First-principles data

Task: estimate the TASK on r2SCAN geometries result for the antiphase boundary with (110) as its boundary plane in cadmium telluride (CdTe) (space group F-43m, No. 216) (laterally translated relative to the ideal structure, repeat distance of 30 Å) (remark: not checked against measurements).
Answer: calculated BGN 0.950 eV, valence band edge shift with respect to the perfect crystal 0.600 eV and E_CBM − E_CBM(perfect crystal) -0.350 eV